Formula & Space group & Case & Functional & Remark & Result \\
\hline
wurtzite mercury selenide & P6_3mc & - & GGA-PBEsol & - & energy relative to the rock-salt phase -85.69 meV per atom \\
wurtzite ZnSe & P63mc & - & PET-MAD-S 1.6 (machine-learned potential) & - & energy relative to the rock-salt phase -320.7 meV per atom \\
USb & P63/mmc & started as NiAs type & GGA-PBEsol & - & energy relative to the rock-salt phase 73.52 meV per atom; Poisson's ratio (Hill) 0.319; longitudinal wave speed c_L in a polycrystal 3.230 km/s; speed of sound (shear waves, polycrystal) 1.665 km/s; θ_D from elastic constants 182.5 K \\
cubic BiTe (bismuth monotelluride) & F-43m & - & optB86b-vdW & doubtful: it includes the strain energy of another functional's geometry & energy relative to the rock-salt phase 350.3 meV per atom \\
cubic HgO (mercuric oxide) & F-43m & - & GGA-PBEsol & - & energy relative to the rock-salt phase 18.83 meV per atom \\